With HSE06 hybrid DFT, we obtain for orthorhombic HfS3Zn (space group Cmc21) a calculated smallest direct gap of 2.16 eV.